First-principles data

crystal  system  functional  remark  binding energy offset of the ruthenium 3d5/2 photoemission peak from the substrate's own peak [eV]
bare RuAl(110)  surface Ru atom (bonded to 6 Al and 4 Ru, and to Pt of the adsorbate; level with the adsorbate-free surface's top heavy atom) beside intact adsorbed Pt(MeCp)Me3, coverage 1.00 per nm²  PBEsol ΔSCF on r2SCAN+rVV10 geometries  its lab check passed, but had no case like this; partly dissociated, with a bond stretched by over 18%; at best metastable, as a reacted form is lower  0.10